Q: What does r2SCAN+rVV10 give for KGdGeS4 (space group P21, No. 4) (temp. 600 K)?
A: The phonon thermal conductivity is 0.62 W/m-K, the isotope-pure lattice thermal conductivity (LTC) is 0.62 W/m-K, the κ_L at 100 nm grain size is 0.55 W/m-K, the lattice heat diffusivity is 0.38 mm²/s, the C_V/V is 1.61 MJ/(m³ K) and the heat-capacity-weighted mean anharmonic linewidth relative to frequency (%) is 7.1.